Calculated properties

According to r2SCAN, from the optical spectrum, tetragonal Ir2Ta2Sr (No. 139) (wavelength: 633, thickness: 10) has a ħω_p (Drude) of 3.87 eV.